Computed values

BiSbSe4 (No. 2) by rev-vdW-DF2 -> ΔE_mix vs. C2/m SbSe2 and C2/m BiSe2 0.667 meV atom⁻¹
BiSb3Se8 (No. 1) by MS-PBEl (remark: doubtful: it includes the strain energy of another functional's geometry) -> ΔE_mix vs. C2/m SbSe2 and C2/m BiSe2 1.130 meV atom⁻¹